First-principles data

Compound	Space group	Method	Result
HfTiRuIr	F-43m, no. 216	DFT-r2SCAN	intensity reflection coefficient at 450 nm 50 %; intensity reflection coefficient at 550 nm 49 %; intensity reflection coefficient at 633 nm 48 %; intensity reflection coefficient at 650 nm 47 %
NiCo3As3S5	R3, no. 146	DFT-r2SCAN	shortest S–S bond length 2.18 Å; nearest-neighbour As–S distance 2.28 Å; nearest-neighbour Co–S distance 2.28 Å; nearest-neighbour Ni–S distance 2.32 Å
La2HfZrP4	P2/m, no. 10	DFT-r2SCAN	ω_p 4.49 eV; Fermi velocity v_F (rms) 6.70 ×10⁵ m/s; electrical resistivity times electron MFP 17.0 ×10⁻¹⁶ Ω m²; plasma frequency along the direction where it is lowest 4.31 eV; plasma frequency along the direction where it is highest 4.61 eV; product of resistivity and electron mean free path along the most favourable axis 16.2 ×10⁻¹⁶ Ω m²
Mg(NO3)2	P-3m1	DFT-HSE06	theoretical band gap 3.89 eV
Fe6AlSi	Cmmm, no. 65	DFT-r2SCAN	nearest-neighbour Fe–Al distance 2.53 Å; shortest Fe–Fe bond length 2.53 Å; nearest-neighbour Fe–Si distance 2.53 Å
ZnInGaSe3S	P1	r²SCAN+rVV10	formation energy from the elements -0.77 eV atom⁻¹
K2LaPrO4	P2/m, no. 10	r²SCAN shifted to the HSE06 gap	long-wavelength index of refraction 1.84; electronic dielectric constant 3.39; RI at 589 nm 1.87; Δn(λ → ∞) 0.094; birefringence (λ = 589 nm) 0.103; Abbe no. 36
Zr4Al3C6	P63/mmc	DFT-r2SCAN	DOS(E_F) 0.071 per eV per atom
PbCeI6	C2/c, no. 15	r²SCAN+rVV10	energy above the ground-state hull 37 meV per atom; atomization energy per atom 3.09 eV atom⁻¹; mass per unit volume 5.18 g/cm^3; formation energy with SOC -1.039 eV atom⁻¹
LaCrGeO5	Pbam, no. 55	r²SCAN+U	n-type DOS effective mass 1.3 m0; N_C (300 K) 3.6e+19 cm^-3; energy distance to the next-lowest conduction band with the same spin orientation 0.21 eV; m_h 5.6 m0; hole DOS effective mass 6.2 m0; valence-band effective DOS at 300 K 3.8e+20 cm^-3
Li5SbO5	C2/m, no. 12	DFT-r2SCAN	B/G 1.43; P-wave velocity V_P 7.33 km s⁻¹; transverse elastic wave velocity v_t 4.41 km s⁻¹; average speed of sound 4.88 km s⁻¹; Θ_D 682 K; theoretical minimum κ_L 2.0 W/m-K
AuF4	Fdd2, no. 43	r²SCAN shifted to the HSE06 gap	refractive index at 589 nm for light polarized along a 3.23; n_b(589 nm) 3.58; n_c(589 nm) 2.70
Ga2O3	Cmc21, no. 36	DFT-r2SCAN	Ga 4s orbital occupancy per atom 0.5; occupied Ga 4s band centre relative to the VBM -5.55 eV; Ga 4p orbital occupancy per atom 0.7; occupied Ga 4p band centre relative to the VBM -3.11 eV; O 2p orbital occupancy per atom 5.0; occupied O 2p band centre relative to the VBM -2.16 eV
C9H13CuIN9S3	P-1, no. 2	r²SCAN+rVV10 shifted to the HSE06 gap	long-wavelength index of refraction 1.90; electronic dielectric constant 3.63; RI at 589 nm 2.00; Δn(λ → ∞) 0.126; birefringence (λ = 589 nm) 0.197; optical absorption edge at 1 μm⁻¹ (direct transitions only) 2.49 eV
CaGaF5	P212121, no. 19	DFT-r2SCAN	average Bader volume of Ca 12.0 Å3; average Bader volume of Ga 6.5 Å3; average Bader volume of F 14.0 Å3
C26H32N2O2	P1, no. 1	r²SCAN+rVV10	energy above the ground-state hull 152 meV per atom; atomization energy per atom 4.80 eV atom⁻¹; mass per unit volume 1.25 g/cm^3
Pd3CdH	Pm-3m, no. 221	DFT-r2SCAN	ω_p 5.34 eV; Fermi velocity v_F (rms) 5.07 ×10⁵ m/s; electrical resistivity times electron MFP 10.7 ×10⁻¹⁶ Ω m²
CoAl2S4	Fd-3m	DFT-r2SCAN	m_e* 1.50 m0
Ca2Pt4ZnGa3	P-4m2, no. 115	DFT-r2SCAN	average Bader volume of Ca 13.4 Å3; average Bader volume of Pt 25.0 Å3; average Bader volume of Zn 13.7 Å3; average Bader volume of Ga 14.6 Å3
BaSnBi	Immm	r²SCAN+rVV10	Ba 5d PDOS at E_F (states/eV/Ba atom) 0.36; Sn 5s PDOS at E_F (states/eV/Sn atom) 0.068; Sn 5p PDOS at E_F (states/eV/Sn atom) 0.38; Bi 6s PDOS at E_F (states/eV/Bi atom) 0.031; Bi 6p PDOS at E_F (states/eV/Bi atom) 0.32
SrRh6Si3As	P-6m2	DFT-r2SCAN	400–700 nm absorption cross section per volume of a sphere in water in the small-particle limit 14 μm²/μm³; 700–1350 nm absorption cross section per volume of a sphere in water in the small-particle limit 4.4 μm²/μm³
CaLaZn3	Cmcm	DFT-r2SCAN	bare intraband plasma frequency ħω_p 3.11 eV; minimum principal-axis bare plasma energy ħω_p,min 2.27 eV; lowest volume plasmon energy E_p 11.80 eV; quasi-static Q_LSPR (−ε_1/ε_2) at 633 nm 0.92; fraction of incident sunlight absorbed by an opaque specimen 33 %; luminous transmittance T_lum for a 10 nm thin film 37 %
Y2MnO4(AsO4)	I-4m2, no. 119	r²SCAN+U	nearest-neighbour As–O distance 1.69 Å; nearest-neighbour Mn–O distance 1.69 Å; nearest-neighbour Y–O distance 2.31 Å
RbSb4F13	I4/m, no. 87	r²SCAN+rVV10	mass per unit volume 4.78 g/cm^3